Relaxed structures from a DFT study of the Ga vacancy at the perfect screw dislocation in GaAs (F-43m)

They can include metastable forms and reference structures, such as a clean host or a free molecule. Learned potentials proposed many of the starting structures, and made any amorphous part.

The defect in the dipole's cell (As288Ga287, charge -3), relaxed in r2SCAN:
575
Lattice="21.2493 -19.6576 2.0034 20.655 19.6576 -2.0062 0 0 16.0337" pbc="T T T"
Ga 30.089 10.229 -0.971
As 27.765 9.466 -0.752
Ga 13.845 6.896 -0.666
As 13.857 9.342 -0.749
As 25.456 6.189 -0.558
Ga 22.997 10.2 -0.578
As 16.192 12.601 -0.551
Ga 25.38 13.531 -0.587
As 18.527 6.16 -0.481
Ga 20.828 7.109 -0.494
Ga 16.208 10.117 -0.486
As 23.086 12.685 -0.48
Ga 18.545 3.723 -0.356
Ga 18.534 13.418 -0.356
As 20.687 9.52 -0.299
As 18.441 15.901 -0.319
Ga 20.73 16.768 -0.281
Ga 40.73 0.396 0.03
As 20.658 19.229 -0.027
Ga 5.778 0.477 0.116
Ga 29.999 0.552 0.298
As 25.702 -3.654 0.386
Ga 14.115 -2.945 0.381
As 5.682 2.92 0.386
Ga 35.98 3.608 0.431
Ga 28.02 -2.81 0.471
As 33.675 2.73 0.602
Ga 7.998 3.694 0.619
As 11.847 -3.88 0.694
As 8.006 6.161 0.732
As 30.412 -6.95 0.838
Ga 11.798 -6.296 0.773
Ga 31.278 6.955 0.906
As 10.337 9.399 0.982
As 31.286 9.413 0.982
As 9.451 -6.971 1.12
Ga 10.331 6.939 1.062
Ga 32.731 -6.163 1.205
As 28.936 6.254 1.217
Ga 12.683 10.157 1.21
As 32.709 -3.671 1.294
As 12.727 2.786 1.33
Ga 28.948 3.832 1.295
Ga 26.565 10.265 1.293
As 15.033 6.1 1.372
As 17.568 9.467 1.414
As 24.255 9.468 1.42
As 26.597 12.732 1.364
Ga 15.023 13.418 1.43
Ga 7.018 -2.779 1.532
Ga 15.031 3.656 1.52
As 21.965 6.188 1.527
Ga 24.27 7.022 1.45
Ga 17.325 7.06 1.471
As 19.629 12.392 1.544
Ga 21.8 13.469 1.528
As 4.725 -3.655 1.589
Ga 35.05 -2.941 1.589
As 26.66 2.91 1.579
As 10.706 -0.57 1.661
As 19.713 2.87 1.682
Ga 22.01 3.751 1.666
As 21.893 15.945 1.685
As 34.895 -0.49 1.904
Ga 12.939 0.376 1.917
Ga 26.608 0.445 1.897
As 17.504 -0.44 2.022
As 24.34 -0.391 1.982
Ga 2.276 0.434 2.009
Ga 19.796 0.431 1.968
Ga 37.222 0.37 2.007
As 6.947 -0.338 2.1
As 20.004 -16.806 2.294
Ga 22.306 -15.952 2.31
As 22.196 -3.684 2.286
Ga 17.566 -2.888 2.273
Ga 24.5 -2.829 2.323
As 22.281 -13.496 2.445
As 19.92 -6.981 2.441
Ga 22.231 -6.136 2.444
As 15.266 -3.744 2.403
As 37.168 2.816 2.387
Ga 4.529 3.731 2.408
Ga 17.621 -12.739 2.492
Ga 24.593 -12.659 2.517
As 17.616 -10.279 2.543
As 24.591 -10.2 2.546
Ga 19.929 -9.437 2.492
Ga 15.272 -6.197 2.539
As 15.307 -13.582 2.591
As 26.914 -6.904 2.604
As 29.274 -3.631 2.61
Ga 10.595 -2.916 2.613
Ga 26.907 -9.36 2.678
As 9.171 3.011 2.72
Ga 32.477 3.635 2.742
Ga 12.956 -9.474 2.76
As 12.963 -7.023 2.773
Ga 29.251 -6.102 2.784
As 32.475 6.102 2.834
Ga 30.033 0.602 2.905
Ga 30.093 10.244 3.038
Ga 9.065 0.606 3.067
As 11.524 6.11 3.135
As 33.938 -7.042 3.198
Ga 8.261 -6.11 3.189
Ga 11.522 3.646 3.227
As 20.672 9.498 3.246
As 30.13 3.007 3.251
Ga 13.85 6.929 3.323
Ga 27.765 7.011 3.277
As 13.85 9.385 3.264
As 27.77 9.465 3.264
Ga 16.219 10.14 3.302
As 8.303 -3.636 3.363
Ga 31.579 -2.922 3.359
As 25.456 6.194 3.444
As 16.183 12.621 3.44
Ga 18.53 13.452 3.427
Ga 25.378 13.525 3.405
As 18.523 6.148 3.478
Ga 20.827 7.099 3.529
Ga 22.988 10.197 3.451
As 23.085 12.681 3.477
As 36.235 -3.771 3.57
As 16.226 2.825 3.582
Ga 18.535 3.711 3.643
Ga 25.483 3.746 3.566
Ga 38.541 -2.918 3.698
Ga 3.52 -2.845 3.651
As 23.181 2.898 3.686
As 18.427 15.922 3.691
Ga 20.719 16.781 3.709
As 38.455 -0.458 3.949
As 27.912 -0.336 3.877
As 3.38 -0.397 3.996
As 20.96 -0.413 3.996
Ga 16.265 0.393 3.964
Ga 40.747 0.399 4.004
Ga 23.238 0.456 3.966
As 20.633 19.238 3.998
As 13.936 -0.475 4.068
Ga 5.643 0.438 4.079
Ga 33.906 0.362 4.054
As 23.476 -16.77 4.289
Ga 18.824 -15.998 4.33
As 18.736 -3.717 4.292
Ga 21.036 -2.858 4.261
As 31.671 -0.574 4.312
Ga 18.757 -6.17 4.439
As 25.694 -3.637 4.389
Ga 14.069 -2.918 4.388
Ga 28 -2.77 4.444
As 5.705 2.909 4.397
As 18.798 -13.538 4.474
As 25.758 -13.471 4.528
Ga 21.11 -12.693 4.458
As 21.102 -10.235 4.498
Ga 23.418 -9.395 4.534
As 16.449 -7.014 4.528
As 23.41 -6.937 4.474
Ga 35.985 3.633 4.456
Ga 14.141 -12.76 4.642
Ga 16.451 -9.47 4.564
Ga 25.729 -6.096 4.563
As 33.682 2.781 4.641
Ga 28.074 -12.654 4.698
As 14.142 -10.307 4.711
As 28.075 -10.201 4.705
As 11.737 -3.66 4.679
Ga 7.994 3.834 4.678
Ga 11.745 -6.146 4.774
As 7.986 6.256 4.756
Ga 30.407 -9.427 4.934
As 30.419 -6.971 4.851
Ga 31.277 6.938 4.906
As 10.342 9.414 4.993
As 31.283 9.4 4.981
As 9.441 -6.948 5.134
Ga 10.337 6.956 5.068
Ga 32.782 -6.311 5.195
As 28.96 6.161 5.235
Ga 12.683 10.174 5.243
As 32.816 -3.891 5.278
Ga 26.581 10.28 5.297
As 12.723 2.742 5.368
Ga 28.956 3.696 5.353
As 15.025 6.086 5.371
As 17.349 9.392 5.399
As 24.279 9.451 5.413
Ga 19.72 10.163 5.374
As 26.587 12.735 5.368
Ga 15.018 13.421 5.424
Ga 7.04 -2.819 5.504
Ga 15.035 3.628 5.53
As 21.98 6.163 5.52
Ga 17.353 6.943 5.457
Ga 24.285 7 5.463
As 19.622 12.647 5.499
Ga 21.924 13.488 5.502
As 4.733 -3.668 5.583
Ga 35.094 -2.971 5.587
As 26.642 2.923 5.586
Ga 9.032 0.555 5.675
As 19.713 2.864 5.68
Ga 22.017 3.725 5.671
As 21.904 15.959 5.676
As 35.145 -0.513 5.932
Ga 19.781 0.422 5.944
Ga 26.744 0.486 5.859
As 17.498 -0.45 5.969
As 6.825 -0.391 6.028
As 24.439 -0.377 5.984
Ga 37.386 0.372 6.019
Ga 12.848 0.339 6.13
Ga 2.269 0.437 6.052
As 20.004 -16.806 6.298
Ga 22.306 -15.958 6.312
As 22.209 -3.675 6.302
Ga 17.557 -2.895 6.267
Ga 24.515 -2.817 6.339
As 15.258 -3.754 6.383
As 37.195 2.812 6.389
Ga 4.526 3.731 6.39
As 22.283 -13.5 6.452
Ga 17.627 -12.729 6.504
Ga 24.595 -12.66 6.527
Ga 19.934 -9.43 6.503
As 19.926 -6.974 6.454
Ga 15.269 -6.207 6.533
Ga 22.239 -6.13 6.456
As 15.314 -13.564 6.611
As 17.621 -10.271 6.556
As 24.586 -10.205 6.554
As 26.903 -6.928 6.606
As 29.23 -3.656 6.587
Ga 12.952 -9.48 6.732
Ga 26.908 -9.385 6.68
As 12.954 -7.024 6.719
As 9.169 2.871 6.652
Ga 29.229 -6.115 6.78
Ga 10.598 -3.013 6.827
Ga 32.437 3.638 6.783
As 32.46 6.104 6.849
As 31.655 -0.598 6.906
Ga 30.099 10.23 7.044
As 10.694 -0.587 7.083
As 11.513 6.106 7.138
Ga 8.248 -6.114 7.208
Ga 31.574 -3.026 7.162
Ga 11.481 3.646 7.204
As 33.929 -7.027 7.266
As 30.128 2.866 7.334
Ga 13.854 6.894 7.334
Ga 27.769 7.017 7.251
As 13.858 9.345 7.268
As 27.774 9.464 7.257
As 8.263 -3.654 7.402
Ga 16.192 10.164 7.394
Ga 23.12 10.243 7.441
Ga 25.413 13.542 7.421
As 18.519 6.136 7.505
As 25.468 6.179 7.452
Ga 20.838 6.976 7.524
As 20.805 9.425 7.472
As 16.167 12.624 7.451
As 23.104 12.707 7.502
Ga 18.49 13.448 7.517
As 36.226 -3.774 7.604
Ga 3.544 -2.838 7.646
As 16.247 2.828 7.599
Ga 25.484 3.729 7.603
Ga 38.528 -2.917 7.711
As 23.179 2.888 7.695
Ga 18.551 3.692 7.653
As 18.441 15.914 7.689
Ga 20.738 16.768 7.715
Ga 33.812 0.319 7.855
Ga 23.233 0.445 7.942
As 38.45 -0.463 8.023
As 3.479 -0.387 8.005
As 20.934 -0.411 7.989
As 27.788 -0.392 7.963
Ga 16.428 0.396 7.968
Ga 40.73 0.398 8.043
As 20.658 19.226 7.988
As 14.186 -0.497 8.056
Ga 5.78 0.48 8.13
As 23.47 -16.765 8.303
Ga 18.837 -15.988 8.339
As 18.721 -3.712 8.297
Ga 21.024 -2.857 8.265
Ga 29.999 0.55 8.314
Ga 18.748 -6.166 8.447
As 25.702 -3.656 8.402
Ga 14.116 -2.946 8.397
As 5.685 2.923 8.402
Ga 35.982 3.607 8.448
As 18.806 -13.533 8.482
As 25.761 -13.469 8.54
Ga 21.115 -12.692 8.464
As 21.105 -10.236 8.506
Ga 23.418 -9.397 8.543
As 16.437 -7.008 8.537
As 23.411 -6.942 8.484
Ga 28.02 -2.812 8.487
Ga 16.442 -9.466 8.574
Ga 25.729 -6.109 8.571
As 33.676 2.729 8.619
Ga 8.002 3.696 8.636
Ga 14.128 -12.745 8.654
Ga 28.071 -12.63 8.742
As 14.123 -10.281 8.719
As 28.076 -10.18 8.731
As 11.848 -3.879 8.709
As 8.01 6.163 8.749
Ga 11.801 -6.295 8.789
Ga 30.416 -9.415 8.947
As 30.412 -6.949 8.854
Ga 31.286 6.953 8.922
As 10.343 9.402 8.999
As 31.293 9.412 8.996
As 9.453 -6.971 9.133
Ga 10.336 6.941 9.08
Ga 32.73 -6.159 9.213
As 28.945 6.25 9.232
Ga 12.687 10.165 9.229
As 32.707 -3.67 9.31
As 12.73 2.791 9.349
Ga 28.954 3.828 9.311
Ga 26.61 10.27 9.308
As 15.027 6.099 9.392
As 17.333 9.382 9.444
As 24.296 9.451 9.436
As 26.609 12.735 9.379
Ga 15.007 13.429 9.448
Ga 7.026 -2.775 9.546
Ga 15.038 3.646 9.538
As 21.994 6.157 9.544
Ga 17.353 6.929 9.493
Ga 24.305 6.997 9.466
Ga 19.659 10.201 9.493
As 19.624 12.662 9.544
Ga 21.934 13.492 9.54
As 4.729 -3.648 9.6
Ga 35.048 -2.941 9.597
As 26.667 2.903 9.596
As 10.709 -0.566 9.678
As 19.714 2.86 9.699
Ga 22.021 3.709 9.684
As 21.892 15.954 9.698
As 34.895 -0.491 9.921
Ga 12.943 0.377 9.934
Ga 26.611 0.438 9.914
As 17.504 -0.443 10.039
As 24.343 -0.398 10
Ga 2.277 0.432 10.022
Ga 19.799 0.419 9.986
Ga 37.221 0.37 10.024
As 6.95 -0.336 10.114
As 20.005 -16.805 10.312
Ga 22.306 -15.951 10.326
As 22.196 -3.686 10.304
Ga 17.568 -2.891 10.29
Ga 24.501 -2.834 10.341
As 15.267 -3.745 10.42
As 37.167 2.815 10.406
Ga 4.529 3.73 10.424
As 22.28 -13.495 10.463
Ga 17.622 -12.74 10.509
Ga 24.592 -12.659 10.535
Ga 19.929 -9.438 10.509
As 19.919 -6.982 10.458
Ga 22.231 -6.137 10.462
As 15.308 -13.583 10.608
As 17.616 -10.28 10.56
As 24.59 -10.2 10.564
As 26.914 -6.904 10.622
Ga 15.274 -6.198 10.555
As 29.274 -3.63 10.627
Ga 10.601 -2.913 10.63
Ga 26.906 -9.36 10.695
As 9.174 3.012 10.737
Ga 12.962 -9.474 10.775
As 12.965 -7.023 10.789
Ga 29.251 -6.101 10.801
Ga 32.479 3.633 10.759
Ga 30.034 0.601 10.921
As 32.477 6.101 10.853
Ga 9.068 0.606 11.085
Ga 30.106 10.244 11.054
As 33.932 -7.038 11.217
Ga 8.276 -6.107 11.205
Ga 11.525 3.645 11.248
As 11.528 6.111 11.154
As 30.133 3.005 11.269
Ga 27.779 7.008 11.292
As 13.846 9.38 11.289
As 27.785 9.463 11.285
As 8.307 -3.633 11.379
Ga 31.578 -2.921 11.376
Ga 13.855 6.921 11.36
Ga 25.41 13.531 11.429
As 18.51 6.125 11.53
As 25.47 6.186 11.466
Ga 20.832 6.967 11.545
As 20.802 9.416 11.51
Ga 16.187 10.172 11.459
Ga 23.117 10.233 11.465
As 16.156 12.634 11.473
As 23.103 12.696 11.525
As 36.229 -3.767 11.586
As 16.223 2.82 11.604
Ga 25.49 3.736 11.582
Ga 18.48 13.453 11.583
Ga 38.535 -2.923 11.714
Ga 3.533 -2.847 11.666
As 23.188 2.891 11.71
Ga 18.538 3.677 11.67
As 18.427 15.922 11.709
Ga 20.725 16.773 11.743
As 27.914 -0.336 11.896
As 38.455 -0.463 11.966
As 3.379 -0.401 12.011
As 20.961 -0.414 12.017
Ga 16.265 0.386 11.983
Ga 23.241 0.448 11.985
Ga 40.747 0.394 12.02
As 20.631 19.231 12.015
As 13.936 -0.476 12.086
Ga 5.644 0.434 12.095
Ga 33.906 0.361 12.072
As 23.476 -16.772 12.306
Ga 18.824 -15.999 12.347
As 18.736 -3.718 12.309
Ga 21.037 -2.86 12.279
As 31.671 -0.574 12.33
As 25.694 -3.638 12.408
Ga 14.071 -2.919 12.405
As 5.704 2.905 12.412
As 18.797 -13.539 12.492
As 25.758 -13.472 12.545
Ga 21.109 -12.694 12.476
As 21.101 -10.235 12.516
As 16.45 -7.015 12.545
As 23.411 -6.937 12.491
Ga 18.758 -6.171 12.457
Ga 28.001 -2.771 12.463
Ga 35.984 3.634 12.474
Ga 16.453 -9.47 12.582
Ga 23.417 -9.395 12.551
Ga 25.73 -6.096 12.581
Ga 14.143 -12.76 12.659
Ga 28.075 -12.654 12.715
As 14.143 -10.307 12.729
As 28.076 -10.201 12.72
As 11.739 -3.66 12.696
As 33.683 2.78 12.66
Ga 7.993 3.831 12.695
Ga 11.749 -6.146 12.791
As 7.985 6.254 12.772
As 30.42 -6.971 12.868
Ga 31.278 6.938 12.924
Ga 30.408 -9.427 12.952
As 10.34 9.412 13.006
As 31.285 9.4 13.002
Ga 10.336 6.954 13.088
As 9.445 -6.948 13.153
Ga 32.782 -6.31 13.221
As 32.815 -3.891 13.296
As 28.961 6.162 13.256
Ga 12.677 10.17 13.281
Ga 26.585 10.277 13.314
As 12.722 2.74 13.388
Ga 28.956 3.697 13.369
As 15.024 6.083 13.402
As 26.588 12.732 13.398
Ga 7.044 -2.82 13.522
Ga 17.351 6.941 13.526
Ga 24.286 7 13.474
As 17.346 9.391 13.48
As 24.286 9.451 13.459
Ga 15.016 13.417 13.499
As 4.735 -3.666 13.604
Ga 35.091 -2.972 13.612
As 26.643 2.924 13.608
Ga 15.034 3.626 13.558
As 21.981 6.168 13.568
Ga 19.718 10.157 13.606
As 19.622 12.642 13.579
Ga 21.924 13.484 13.571
Ga 9.03 0.552 13.693
As 19.711 2.866 13.711
Ga 22.015 3.728 13.689
As 21.902 15.956 13.707
As 35.145 -0.514 13.95
Ga 26.745 0.487 13.877
As 17.498 -0.45 13.989
As 6.824 -0.394 14.045
As 24.439 -0.375 14.006
Ga 19.78 0.423 13.964
Ga 37.386 0.37 14.037
Ga 12.847 0.338 14.149
Ga 2.269 0.431 14.071
As 20.004 -16.81 14.314
Ga 22.305 -15.961 14.329
As 22.21 -3.675 14.32
Ga 17.557 -2.895 14.285
As 15.259 -3.754 14.401
Ga 24.515 -2.816 14.358
As 37.195 2.811 14.405
Ga 4.525 3.727 14.407
As 22.283 -13.503 14.468
Ga 17.626 -12.729 14.522
Ga 24.594 -12.662 14.543
Ga 19.933 -9.43 14.521
As 19.926 -6.974 14.472
Ga 22.239 -6.129 14.473
As 15.314 -13.564 14.63
As 17.621 -10.271 14.574
As 24.587 -10.206 14.57
As 26.904 -6.928 14.623
Ga 15.27 -6.207 14.551
As 29.23 -3.656 14.605
Ga 26.909 -9.386 14.697
As 12.954 -7.024 14.737
As 9.165 2.867 14.668
Ga 12.953 -9.48 14.75
Ga 29.23 -6.115 14.799
Ga 10.597 -3.015 14.844
Ga 32.434 3.64 14.801
As 31.654 -0.597 14.925
As 32.458 6.106 14.868
As 10.692 -0.589 15.1
Ga 8.248 -6.116 15.228
Ga 31.574 -3.025 15.183
Ga 11.476 3.642 15.224
As 11.508 6.101 15.154
As 33.93 -7.031 15.288
Ga 27.758 7.02 15.268
As 8.263 -3.656 15.421
As 30.126 2.869 15.353
As 36.225 -3.775 15.626
As 16.248 2.832 15.621
Ga 25.477 3.74 15.619
Ga 3.542 -2.841 15.673
As 23.173 2.9 15.717
Ga 38.528 -2.927 15.751
Ga 33.811 0.319 15.874
As 38.451 -0.468 16.038
As 3.478 -0.389 16.025
As 20.933 -0.408 16.008
As 27.788 -0.39 15.982
Ga 16.426 0.401 15.986
Ga 23.229 0.456 15.958
As 14.186 -0.496 16.074
As 23.468 -16.77 16.319
As 18.72 -3.711 16.315
Ga 21.023 -2.853 16.282
Ga 18.836 -15.989 16.356
As 18.806 -13.534 16.499
Ga 21.115 -12.692 16.481
As 21.105 -10.236 16.523
As 23.411 -6.942 16.501
Ga 18.748 -6.165 16.464
As 25.76 -13.472 16.556
Ga 16.441 -9.465 16.591
Ga 23.419 -9.397 16.56
As 16.436 -7.007 16.555
Ga 25.729 -6.108 16.588
Ga 14.126 -12.744 16.672
As 14.121 -10.28 16.738
As 28.076 -10.183 16.746
Ga 28.07 -12.633 16.759
Ga 30.415 -9.417 16.965
